DFT results

Compound & System & Method & Remark & Stable defect charge at E$_F$ − E$_V$ = 0, with E$_V$ that of Si$_{0.5}$Ge$_{0.5}$ [e] & Equilibrium charge state with E$_F$ at the conduction band edge of Si$_{0.5}$Ge$_{0.5}$ [e] \\
\hline
Si vacancy near the interface of coherently strained Si$_{0.5}$Ge$_{0.5}$ on a Si(001) substrate & Si$_{0.5}$Ge$_{0.5}$ side of interface 1, d = 2.1 Å, NN = 1 Ge + 3 Si & HSE06 & one site in one model; shallow levels aren't counted & 0.00 & -2 \\